Formula & System & Theory & Remark & Result \\
\hline
amorphous indium gallium zinc oxide with an atomic ratio of In:Ga:Zn = 1:3:6 & Ga atom (bonded to 4 O; 3.93 Å from the defect) at an O vacancy holding one H (charge +1; as H on metal; the missing O was bonded to 1 Ga and 3 Zn; nearest metals Zn at 1.6 Å, Ga at 2.3 Å, Zn at 2.5 Å, Ga at 3.0 Å and Zn at 3.2 Å) & HSE06 on r²SCAN geometries & such values missed their lab check; a learned potential made the glass & quadrupole coupling C_Q of ⁷¹Ga 18.9 MHz \\
O-vacancy defect in a-InGaZnO$_{4}$ cooled at 270 K ps⁻¹ & - & DD-PBE0 & a learned potential made the glass; not checked against measurements & standard deviation over sites of the lowest single-hop barrier (charge +2, the vacancy moves) 0.27 eV \\